First-principles data

According to r²SCAN+U+rVV10, the (01-12) facet of Cr3Fe2O12 [R-3] has a surface energy per unit area of 0.4 J m⁻².